DFT results

When monoclinic MgSn₂Se₃ (space group C2/m) (C2/m order) is calculated with MACE-MPA-0 (machine-learned potential), the formation energy from the elements is -0.66 eV atom⁻¹. We ran r2SCAN+D3(BJ) on Xe (space group P63/mmc) (at 2 GPa) and found that its V/N is 46.9 Å³/atom.